Calculated properties

CuAuNiSn2 (P3m1), on the lattice of CuAuAgSn2 by TM -> DOS near EF (about ±0.2 eV) 0.395 states/eV per atom
Rb2WClI2Br3 (Fmm2, no. 42), uniaxial [100] strain of +1% by optB86b-vdW -> DOS near EF (about ±0.2 eV) 1.223 states/eV per atom
NbMnNi2 (I4/mmm) by r²SCAN -> DOS near EF (about ±0.2 eV) 0.652 states/eV per atom, average electron speed at the Fermi level 3.853 10⁵ m/s, spin polarization near the Fermi level -52.31 %, VRH shear modulus G 75.77 GPa, polycrystalline Young's modulus (Hill) 198.7 GPa, elastic tensor component C11 215.9 GPa
Ti3NbRu3Co (P4mm, no. 99) by BLYP -> DOS near EF (about ±0.2 eV) 0.847 states/eV per atom
UCuAs2 (P4/nmm) by r²SCAN -> DOS near EF (about ±0.2 eV) 0.657 states/eV per atom, spin polarization near the Fermi level 79.35 %, max. atomic spin moment ms 2.366 Bohr magnetons
Ti5TaSb2 (P-4m2, no. 115), uniaxial [001] strain of +2% by LDA (remark: doubtful: the average over energy may be far from the value at the Fermi level itself, and can even change the other way) -> DOS near EF (about ±0.2 eV) 1.609 states/eV per atom
Ti7Mo (P4/mmm, no. 123) by PBEsol -> DOS near EF (about ±0.2 eV) 2.006 states/eV per atom
TiS (P6_3/mmc, no. 194) by HSE06 -> DOS near EF (about ±0.2 eV) 0.349 states/eV per atom, average electron speed at the Fermi level 3.254 10⁵ m/s
HfWMn4 (F-43m), on the lattice of TiWMn4 by WC -> DOS near EF (about ±0.2 eV) 1.523 states/eV per atom
AuCu3Sn4 (C2/m, no. 12), (100)-plane biaxial strain: -2.4% by PBEsol -> DOS near EF (about ±0.2 eV) 0.315 states/eV per atom, elastic strain energy 12.67 meV per atom, mean in-plane stress σ∥ (positive = tensile) -4.373 GPa
ScHfSn (P4/nmm, no. 129) by LAK -> DOS near EF (about ±0.2 eV) 0.566 states/eV per atom
Nb3CoBi (P2_1/m, no. 11) by PBEsol -> DOS near EF (about ±0.2 eV) 0.758 states/eV per atom
Nb4Ir3Pt (P2/m, no. 10) by r²SCAN -> DOS near EF (about ±0.2 eV) 0.761 states/eV per atom
Mn6ZnSn (Pm, no. 6) by HSE06 (remark: doubtful: the cells may be in different spin or electronic states, so their differences needn't come from the stated change) -> DOS near EF (about ±0.2 eV) 0.363 states/eV per atom, spin polarization near the Fermi level 12.84 %, max. atomic spin moment ms 3.840 Bohr magnetons
Zr2Mo2CrC5 (R3m, no. 160) by PBEsol -> DOS near EF (about ±0.2 eV) 0.406 states/eV per atom, spin polarization near the Fermi level 28.91 %, max. atomic spin moment ms 1.578 Bohr magnetons
LaPdAuSn2 (P4/nmm, no. 129), uniaxial [110] strain of +1.5% by PBEsol -> DOS near EF (about ±0.2 eV) 0.407 states/eV per atom, elastic strain energy 1.006 meV per atom, uniaxial normal stress (compression negative) 0.956 GPa